Simulation summary

Within PBEsol, the (11-20) surface of SnSi8C [R3m] (5.6 Å film) is found to have a work function φ of 4.57 eV. The (110) facet of Mo1 Nb4 [I4/m, tetragonal] (20.6 Å slab) was studied in HSE06, where its work function φ equals 3.67 eV. The (11-20) facet of Ca1 Cu2 Ge2 Sc1 [P-3m1, trigonal] (6.3 Å slab) was studied in PBEsol, where its work function φ equals 4.04 eV. Within HISS, a (0001) film of CrPd3Cu3 (about 11 Å thick (on the ordered crystal's own axes)) (remark: not the ground state) is found to have a work function φ of 4.82 eV. Within r²SCAN+SOC, the (010) facet of B2 Ca1 Ir2 [Fddd, orthorhombic] (6.9 Å slab) is found to have a work function φ of 4.40 eV. Within vdW-DF, the (110) surface of CrMnAl2 [P4mm] (10.2 Å film) is found to have a work function φ of 4.33 eV. Within r2SCAN, the (100) surface of Hf6MoAl [I4/mmm] (9.0 Å film) is found to have a work function φ of 4.06 eV. The (10-10) facet of S3 Sc2 Y1 [P-3m1, trigonal] (12.9 Å slab) was studied in LDA, where its work function φ equals 3.86 eV.